LaYO3 (P3m1), (11-20) surface, 7.6 Å film by HSE06@PBE -> calculated smallest direct gap 4.574 eV
rhombohedral BiSbTe3 (R3m), two-dimensional structure, number of layers: 2 by r2SCAN+rVV10 -> calculated smallest direct gap 0.608 eV
cotunnite (PbCl2) (Pnma) by DFT-PBEsol -> calculated smallest direct gap 3.901 eV [experiment: band gap = 4.86 eV (orthorhombic, 5 K, from n=1 and n=2 excitons, assumed hydrogenic, exciton series)]
HgGeSe2 (Pmn21), (100) surface, 3.9 Å film by DFT-HSE06 -> calculated smallest direct gap 1.003 eV